ZnTl2SnP4 in I-42m was studied in r²SCAN, where its cell parameter a equals 5.830 Å, its c lattice constant equals 11.75 Å, its mass density equals 5.959 g cm⁻³ and its average distance from each atom to its closest neighbor equals 2.466 Å.
Within HSE, RbMgBi in P4/nmm (biaxially strained by -2.25% in the (110) plane) is found to have a softest optical mode frequency at q = 0 (negative if unstable) of 52.94 cm⁻¹.
TaSn3S5TeSe2 in Pm was studied in rVV10, where its volume equals 25.7 A^3/atom.
IrPTe in P213 was studied in WC, where its direction-averaged hole mass m_h (harmonic mean) equals 0.353 m_0.
SnTe in R-3m was studied in optB88-vdW (remark: without LO-TO splitting), where its maximum zone-center phonon frequency (no LO-TO splitting) equals 161 cm⁻¹.
RhSn2 in I4/mcm was studied in WC, where its softest optical mode frequency at q = 0 (negative if unstable) equals 86.48 cm⁻¹.
Within rMS-RPBEl, Ta3Cr in Pm-3n is found to have a N(E) within ~0.2 eV of E_F of 0.847 states/eV per atom, a spin polarization near the Fermi level of -19.95 % and a largest local spin magnetic moment μ_spin of 2.230 Bohr magnetons.
Na2AlF5 in P4/mmm was studied in sX-LDA, where its volume equals 12.0 A^3/atom.
Ta3TiW4 in P4/mmm was studied in GGA-PBEsol, where its softest optical mode frequency at q = 0 (negative if unstable) equals 49.83 cm⁻¹, its phonon resistivity ρ_ph perpendicular to c at T = 300 K equals 10.37 μΩ·cm, its e-ph resistivity at 300 K (I ∥ c) equals 13.92 μΩ·cm, its λ_ep equals 0.606 and its electronic mean free path at T = 300 K equals 6.229 nm.
Sn3PbTe4 in Pm-3m was studied in WC, where its formation energy from the elements equals -0.33 eV per atom.
CSe2 in Cmce (at 3 GPa) was studied in HSE06+D3, where its c lattice constant equals 8.858 Å, its mass density equals 3.918 g cm⁻³, its average distance from each atom to its closest neighbor equals 1.686 Å, its shortest C–neighbor distance in the first coordination shell equals 1.686 Å, its distance from C to its farthest first-shell neighbor equals 1.686 Å and its volumetric change equals -27.41 %.
Within GGA-PBEsol, ordered In0.25Ga0.75N in R3m is found to have a formation energy from the elements of -0.38 eV per atom.